DFT results

Formula, Space group, System, Theory, Remark, Result
Pd12Sn3Bi intermetallic, P4/mmm, "neutral Sn_Pd (site 4 of 5), 32-atom cell", PBEsol, -, density of states within about 0.4 eV of the Fermi energy 0.463 states/eV per atom
ReSSe3W, Pmn2_1, "2D sheet, 2 layers", HSE06+D3(BJ), "doubtful: the cells may differ in a second way, such as a distortion that only some of them made, so their differences needn't come from the stated change", density of states within about 0.2 eV of the Fermi energy 0.369 states/eV per atom
GePb4Se5 (100) surface, I4, 9.5 Å film, SOGGA, -, electron affinity χ 3.55 eV
Sc5NiAg4 intermetallic, P4/mmm, "(110) surface, 9.3 Å film", SOGGA, -, WF 3.48 eV
BaMg2PtAu intermetallic, I4mm, "(100) surface, 4.4 Å film", vdW-DF3-opt1, doubtful, density of states within about 0.2 eV of the Fermi energy 0.651 states/eV per atom
strontium manganese oxide Sr2Mn2O5, Pbam, "Pb_Mn, 1 in 8", PBEsol+DMFT, not the ground state, largest persistent d-electron local moment in the paramagnet 3.866 μB; largest equal-time local magnetic moment of any d shell 3.969 μB
lithium bismuth antimonide Li9BiSb2, Immm, "(001) surface, 20.8 Å film", r²SCAN, -, electron affinity χ 2.85 eV
Cu5Al4 intermetallic, I4/mmm, "(110) surface, 5.6 Å film", HSE06, doubtful, density of states within about 0.2 eV of the Fermi energy 0.282 states/eV per atom
ordered Mg0.5Hg0.5Se, P1, -, DSH, -, calculated largest Eg near the Fermi energy 2.103 eV; calculated highest occupied to lowest unoccupied eigenvalue gap 2.103 eV
CrRu3, P-6m2, "Mo substituting for Cr, 1 in 9", r²SCAN, -, cell length a 2.682 Å; c-axis length 8.455 Å; ⟨d⟩ from the doped site to its 12 NNs 2.682 Å; volume change per atom 0.838 %
MgNi2Sb, Fm-3m, "Ag substituting for Ni, 1 in 16", HSE06, -, density of states within about 0.4 eV of the Fermi energy 0.301 states/eV per atom
hafnium vanadium carbide Hf2VC3, I4/mmm, "(110) surface, 9.0 Å film", HSE06, doubtful: it includes the strain energy of another functional's geometry, E_surf 1.31 J/m^2
Pd4Au intermetallic, Immm, "(001) surface, 20.8 Å film", PBEsol, -, density of states within about 0.2 eV of the Fermi energy 1.868 states/eV per atom
YZn2Ga intermetallic, P6_3/mmc, "(10-10) surface, 3.7 Å film", r²SCAN, -, average nearest-neighbor distance ⟨dNN⟩ 2.768 Å; z_max − z_min of the slab's atomic positions 3.059 Å; min. internuclear distance 2.767 Å
CaAg2In5 intermetallic, Immm, "Zn_Ag, 1 in 6", vdW-DF-cx, doubtful: it includes the strain energy of another functional's geometry, substitutional energy 0.20 eV
FeCo2PtNi4 intermetallic, P4/mmm, -, PBEsol, -, density of states within about 0.4 eV of the Fermi energy 1.147 states/eV per atom; degree of spin polarisation around EF -59.80 %; maximum spin magnetic moment on a single atom 2.805 μB